DFT results

* rhombohedral Al₂S₃ (R3̄c), (0001) face, 5.4 Å film: PBEsol VBM depth below vacuum 6.0 eV
* trigonal Al₅As₃GaP₃ (P3m1), zinc substitutional on aluminum (Zn_Al) (site 3 of 5), 1 in 20: WC (remark: doubtful: it includes the strain energy of another functional's geometry) substitutional energy 1.2 eV
* Ni, film, in (110) orientation,, about 9 Å thick, with Pt for the outermost Ni: PBEsol total magnetic moment per atom 0.6 μB/atom
* orthorhombic KPd₃RbTe₄ (Fdd2): MACE-MPA-0 (machine-learned potential) highest Gamma-point phonon wavenumber of the calculated cell 184.7 1/cm, mixing enthalpy with respect to Fddd Rb₂Pd₃Te₄ and Fddd K₂Pd₃Te₄ 1.190 meV/atom
* monoclinic InLa₂O₆Sc (P2₁/c), (010) face, 8.6 Å film: PBE EA 2.8 eV
* LuScSbBi (R3m): PBE min. optical phonon freq. at Γ (imag. as negative) 91.55 1/cm
* cubic BeCuIrLi (F4̄3m): r2SCAN+rVV10 N(E) within ~0.4 eV of EF 0.248 states/eV per atom
* PbSb2O6-type CaO₆Sb₂ (P3̄1m), (112̄0) face, 8.0 Å film: PBE specific surface energy 1.2 J m-2
* Ga₂In₂Se₃Te, 2D slab: PBEsol calculated Eg 1.5 eV
* zinc-blende InSb (F-43m): PBE bulk elastic modulus 37 GPa [lab value: bulk modulus = 46.5 GPa (300 K, from single-crystal elastic constants)]
* rhombohedral AsF₆Rb (R3̄), (112̄0) face, 11.4 Å film: LAK (remark: doubtful: it includes the strain energy of another functional's geometry) specific surface energy 0.2 J m-2
* ZrSSe (P3m1), neutral S vacancy (site 1 of 3), 36-atom cell, from the pure elements: r2SCAN+D3(BJ) energy of formation 4.3 eV